Computed values

compound; system; functional; remark; E_c − ε(+1/-1) [eV]
N_O defect in amorphous InGaZnO4 with a low mass density of 5.53 g cm⁻³; site average; HSE06; "a learned potential made the glass; not checked against measurements, and a related check on crystals missed; the RPA puts such levels lower in energy"; 0.87